Calculations on LaYCF in R3m (1 + 1 superlattice) with DFT-PBEsol yield a density of states within about 0.4 eV of the Fermi level of 0.344 states/eV per atom.